Calculated properties

zinc-blende BP (F4̄3m), H-on-P substitution, relaxed off-site H configuration, +2 charge state by DFT (PBEsol) (remark: from a small supercell, whose images affect the defect strongly) → interatomic distance between H and the closest of the boron atoms neighboring it or its unrelaxed position 1.27 Å, H–B bond-stretching force constant (closest B atom among the neighbours of H and of its original site) 12.6 eV/Å², H–B distance for the 2nd to 4th nearest B atoms among the neighbors of H and of its initial site 2.59 Å, stretching constant k(H–B) for the 2nd–4th nearest B among atoms neighboring H or its starting site -0.6 eV/Å²